First-principles data

amorphous In-Zn oxide (In:Zn = 1:5), O atom (bonded to 3 In and 1 Zn at 2.10 to 2.35 Å), defect-free, quenched sample 1
functional: r²SCAN
remark: such values missed their lab check; a learned potential made the glass
quadrupole coupling C_Q of ¹⁷O: 2.57 MHz
field-gradient asymmetry η: 0.88

substitutional fluorine impurity (F_O) in low-density (5.24 g cm⁻³) amorphous InGaZnO₄, O site originally coordinated by two Ga at 1.86 and 1.90 Å and two Zn at 2.03 and 2.27 Å
functional: r²SCAN
remark: a learned potential made the glass; not checked against measurements; one site in one model; the ion has left its site, so it's more like an interstitial near a neutral vacancy
transition level below conduction band (+1/-1): -0.49 eV

amorphous In-Ga-Zn oxide (In:Ga:Zn = 5:1:6), H atom (of a hydroxyl; nearest O at 0.999 and 1.54 Å; its O has Zn at 2.05 Å (which has 4 O), Zn at 2.06 Å (5 O), In at 2.18 Å (6 O)) at interstitial H (charge -1; as a hydroxyl; nearest metals Zn at 2.4 Å, Zn at 2.5 Å, Zn at 2.5 Å, Ga at 2.7 Å and In at 2.8 Å)
functional: HSE06 on r2SCAN geometries
remark: such values missed their lab check, which had only other elements; a learned potential made the glass; it may ionize in a larger cell; metals trap two of the electrons, and in HSE06 such forms are almost never as stable as charge +1; includes a lasting rearrangement of the glass
quadrupole coupling C_Q of ²H: 0.191 MHz
field-gradient asymmetry η: 0.06

RuSi (Pm3̄m), germanium-on-ruthenium substitution
functional: r²SCAN
relaxation volume (216-site supercell): 6.8 Å³
distance from the defect atom to the nearest Si atom: 2.60 Å
Bader charge of the Ge defect atom: -0.13 e

amorphous mixed oxide of indium, gallium and zinc in the atomic proportions 2:2:1, O atom (bonded to 1 In, 1 Ga and 1 Zn; 3.16 Å from the defect) at interstitial H (charge -1; as a hydroxyl; nearest metals In at 2.6 Å, In at 2.6 Å, In at 2.8 Å, Zn at 3.1 Å and In at 3.2 Å)
functional: HSE06 on r2SCAN geometries
remark: such values missed their lab check; a learned potential made the glass; metals trap two of the electrons, and in HSE06 such forms are almost never as stable as charge +1; includes a lasting rearrangement of the glass
quadrupole coupling C_Q of ¹⁷O: 4.59 MHz

bare α-Al2O3(0001), surface Al atom (bonded to 3 O, and to F of the adsorbate; 0.3 Å above the adsorbate-free surface's top heavy atom) beside intact adsorbed WF6, coverage 0.73 per nm²
functional: r2SCAN ΔSCF on r2SCAN+rVV10 geometries
remark: its lab check passed, but had no case like this; partly dissociated, with a bond stretched by over 18%; its calibration, in a metal, may not carry over; at best metastable, as a reacted form is lower; a bond of the surface opens
core-level Al 2p3/2 binding energy (from the vacuum level of the adsorbate-free surface, calibrated to one measured line): 78.83 eV

Pt (Fm3̄m), unsupported nanowire of diameter 0.73 nm with its axis along [111], made, periodic cell of 19 atoms, current parallel to the wire, at 300 K
functional: r2SCAN on rescaled PBEsol geometries
remark: not checked against measurements
ballistic conductance (Fermi level shifted by -0.2 eV): 5.16 G₀
ballistic conductance (Fermi level shifted by -0.1 eV): 6.24 G₀
ballistic conductance (Fermi level shifted by +0.1 eV): 5.82 G₀
ballistic conductance (Fermi level shifted by +0.2 eV): 5.13 G₀

e + WH₂Cl₃ → H + WHCl₃+ + 2e (dissociative ionization, gas phase)
functional: ωB97M-V//ωB97X-D3(BJ)
remark: not checked against measurements; a structure keeps a stray imaginary mode
thermochemical threshold energy at 0 K: 10.45 eV

bare Ru(0001), reaction Ru(EtCp)2 → C14H17Ru* + H* (by C-H scission; Ru(EtCp)2 = bis(ethylcyclopentadienyl)ruthenium) at a full inhibitor layer of hexafluoroacetylacetone (enol) (bound by Hhfac → C5HO2F6* + ½ H2; 2.5 per nm²), 1.57 nm² cell, gas at 10 Pa
functional: transition-state theory on optB88-vdW//r2SCAN+rVV10
remark: not checked against measurements; the inhibitors move aside, over an unknown barrier; with estimated vibrations
Arrhenius activation energy of the reaction from the adsorbed state (250 °C): 0.69 eV
log10 of the rate constant of the reaction from the adsorbed state in s⁻¹ (250 °C): 6.2
log10 of the reverse rate constant in s⁻¹ (250 °C): 7.3
log10 of the reaction probability per collision (250 °C): -4.3

tetragonal (P42/nmc) HfO₂ co-doped with 6.25 at.% Al and 6.25 at.% Nb (cation basis), εxx = εyy = -2% referred to the polar phase's (001) plane, this phase's own lowest-energy orientation, one SQS realization, Hf₂₈Al₂Nb₂O₆₄
functional: GGA-PBEsol
remark: not checked against measurements; the tetragonal cell is distorted, and is tetragonal only on average
computed band gap (counting any defect levels): 3.38 eV

an O vacancy in amorphous In-Zn oxide (In:Zn = 1:1), 162-atom sample no. 6, Fermi level at the conduction band minimum, against ½O2
functional: HSE
remark: a learned potential made the glass; not checked against measurements
lowest formation energy plus long-range migration barrier (charge +2): 3.12 eV

the gas-phase dissociation SiMe3(dmp) → SiMe2(dmp) + CH3, dmp: 3-dimethylaminopropyl
functional: r2SCAN-D4//ωB97X-D3(BJ)
remark: not checked against measurements
bond dissociation energy at 0 K: 3.57 eV